Calculated properties

| crystal | space group | case | method | result |
|---|---|---|---|---|
| KCd2As2 | I4/mmm | - | DFT-r2SCAN | theoretical density 5.37 g/cc; ΔE vs. competing phases 70 meV/atom; crystal binding energy relative to isolated atoms 2.10 eV atom⁻¹; D(E_F) 0.49 per eV per atom |
| As8O13 | #166 | - | r²SCAN+D4 | theoretical band gap E_g 4.20 eV |
| LiBeP | #129 | - | r²SCAN+rVV10 | lowest Γ-point optical vibrational wavenumber 206 cm-1; top of the phonon spectrum at Γ with the LO–TO correction applied 638 cm-1; average frequency of the IR-active modes 288 cm-1 |
| Li2RhH3 | #71 | - | DFT-PBEsol | volume 7.6 Å^3/atom |
| ordered Cs0.5Rb0.5SnBi | #187 | - | r²SCAN+rVV10 | theoretical density 5.84 g/cc; ΔE vs. competing phases 8 meV/atom; crystal binding energy relative to isolated atoms 2.63 eV atom⁻¹; D(E_F) 0.01 per eV per atom |
| CaTaO2N | #26 | - | DFT-r2SCAN | static dielectric constant 64.1 |
| Hf4CN3 | #166 | wavelength: 800, thickness: 10 | DFT-PBEsol | plasma energy (minimum over polarisation directions) 6.36 eV; intermediate principal plasma energy normalized to the largest 1; reflectance R at λ = 800 nm 94 %; −Re(ε)/Im(ε) at a wavelength of 800 nm 6.50; lightness in CIE L*a*b* colour space 87; a* (CIE 1976 L*a*b*) 2 |
| BaNH | #107 | - | DFT-PBEsol | volume 16.8 Å^3/atom |
| LaNiHg2 | #63 | - | linear response in PBEsol | electron-phonon interaction constant λ 0.30 |
| Cs2NiVBr6 | Fm-3m | - | r²SCAN+U+rVV10 | theoretical density 4.87 g/cc; ΔE vs. competing phases 81 meV/atom |
| ordered K0.6Na0.4I | #71 | - | r²SCAN+rVV10 | maximum Brillouin figure of merit n⁷p²/(ρv) 173.6 10⁻⁹ m² s/kg; pressure derivative of the average refractive index (dn/dP) 28.92 10⁻³ per GPa; maximum stress-optic coefficient 3.44 per TPa; maximum M_2 (longitudinal acoustic mode) 15.7 10⁻¹⁵ s³/kg |
| LuBeF5 | P4/n | - | DFT-r2SCAN | theoretical density 4.88 g/cc; ΔE vs. competing phases 44 meV/atom; crystal binding energy relative to isolated atoms 5.76 eV atom⁻¹ |
| BiSbO3 | #11 | - | r²SCAN+rVV10 | magnetization M 0.00 μ_B/atom |
| SrPtSi3 | #107 | - | DFT-PBEsol | bulk resistivity at room temperature 20.9 μΩ·cm |
| SrMg2Cd | Fm-3m | - | DFT-PBEsol | theoretical density 4.08 g/cc; D(E_F) 0.36 per eV per atom |
| TcAlSi | P4/nmm | - | DFT-HSE06 | theoretical minimum direct band gap 1.65 eV |
| LaZnPO | #129 | - | DFT-r2SCAN | volume 18.1 Å^3/atom |
| Na4Au3 | #220 | - | DFT-PBEsol | magnetization M 0.00 μ_B/atom |
| TeCl4 | Fdd2 | - | DD-r²SCANH with spin-orbit coupling | E_g^dir − E_g (DD-r2SCANH) 0.26 eV |
| ordered AuGa0.5Al1.5 | #115 | wavelength: 633, thickness: 10 | DFT-PBEsol | plasma energy (minimum over polarisation directions) 7.42 eV; intermediate principal plasma energy normalized to the largest 1; reflectance R at λ = 633 nm 36 %; −Re(ε)/Im(ε) at a wavelength of 633 nm 0.01; lightness in CIE L*a*b* colour space 70; a* (CIE 1976 L*a*b*) -3 |
| K2LiAuS2 | #66 | - | r²SCAN+rVV10 | volume 24.7 Å^3/atom |
| Li3NdBi2 | P-3m1 | - | r²SCAN+rVV10 | theoretical density 6.88 g/cc; ΔE vs. competing phases -23 meV/atom; D(E_F) 0.03 per eV per atom |
| M'-YTaO4 | - | - | DFT-r2SCAN | average electron effective mass 1.88 m0 |
| PdCu2 | #139 | - | DFT-PBEsol | magnetization M 0.00 μ_B/atom |